Computed values

Task: estimate the PBEsol result for the (1 0 1) surface plane of Tl2SeBr6 (space group I4/m) (thickness t = 17.7 Å).
Answer: γ_surf 0.06 J/m^2

Q: What does r2SCAN give for the (010) surface of PbCd2SeTe2 (space group Cm) (4.5 Å film)?
A: The γ_surf is 0.22 J/m^2.

Q: What does SCAN+rVV10 give for the (100) surface of Ca2PtAu (space group P21/m) (10.8 Å film) (remark: doubtful: it includes the strain energy of another functional's geometry)?
A: The γ_surf is 0.73 J/m^2.

Task: estimate the HSE06 result for the (1 0 0) surface plane of Pd2Ni2Zn3 intermetallic (space group R-3m) (thickness t = 10.0 Å) (remark: doubtful: it includes the strain energy of another functional's geometry).
Answer: γ_surf 1.73 J/m^2

Task: estimate the r2SCAN+SOC result for the (1 0 0) surface plane of barium indium germanide Ba3In2Ge2 (space group Immm) (thickness t = 11.2 Å) (remark: doubtful: it includes the strain energy of another functional's geometry).
Answer: γ_surf 0.74 J/m^2

Task: estimate the r2SCAN+rVV10 result for the (001) surface of Ti5C4O (space group Immm) (7.6 Å film).
Answer: γ_surf 3.87 J/m^2

Q: What does r2SCAN+SOC give for the (10-10) surface plane of PtAgBi2 intermetallic (space group P-3m1) (thickness t = 7.7 Å)?
A: The γ_surf is 0.53 J/m^2.

Task: estimate the r2SCAN result for the (001) surface of YNi4P2 (space group P42/mnm) (5.3 Å film).
Answer: γ_surf 1.88 J/m^2

Task: estimate the HSE06 result for the (0 1 0) surface plane of hafnium indium antimonide Hf6In5Sb (space group Cmmm) (thickness t = 6.6 Å) (remark: doubtful: it includes the strain energy of another functional's geometry).
Answer: γ_surf 1.36 J/m^2

Q: What does r2SCAN give for the (110) surface of Y3Ag2In (space group P4/mmm) (10.2 Å film)?
A: The γ_surf is 1.05 J/m^2.

Task: estimate the MACE-MPA-0 (machine-learned potential) result for the (1 1 0) surface plane of Ni3Te2Se4 (space group C2/m) (thickness t = 14.4 Å).
Answer: γ_surf 0.58 J/m^2

Q: What does LDA give for the (0 1 0) surface plane of ZrPt4Pd intermetallic (space group Cmcm) (thickness t = 17.8 Å) (remark: doubtful: it includes the strain energy of another functional's geometry)?
A: The γ_surf is 2.81 J/m^2.